First-principles data

## [CoCl4(OH)]²⁻(aq), trigonal bipyramidal, quintet
B3LYP-D4/C-PCM with 12 explicit outer waters results
av. Co–Cl bond distance: 2.369 angstrom
Co–O(H) bond length (avg.): 1.864 angstrom
no. of H-bonds donated to outer H₂O: 0.00
number of solute–outer water hydrogen bonds with the solute as acceptor: 7